DFT results

formula	space group	case	functional	result
I4/mmm Bi2O2Se (101)/Fm-3m CaF2 (111) interface	-	-	r²SCAN+rVV10 with HSE06 band edges	conduction offset (film less substrate) -3.67 eV
SnReF6	Fm-3m, #225	-	r²SCAN + SOC	orbital moments (spins along [1 1 −1], Re) -0.204 μB; orbital moments (spins along [1 1 −1], F) 0.007 μB; orbital moments (spins along [1 −1 0], Re) -0.202 μB; orbital moments (spins along [1 −1 0], F) 0.007 μB
La9Rh4Ir2	P-3c1	-	r²SCAN	field gradient Vzz (Ir) -12.7 ×10²¹ V/m²; field gradient's asymmetry (Ir) 0.00; quadrupole coupling size (Ir) 250 MHz; highest NQR line (Ir) 125 MHz
Y3Rh2Ir	P-3m1, #164	193Ir Mössbauer spectrum	r²SCAN	quadrupole splitting (Ir) 0.07 mm/s; field gradient Vzz (Ir) 0.44 ×10²¹ V/m²; field gradient's asymmetry (Ir) 0.00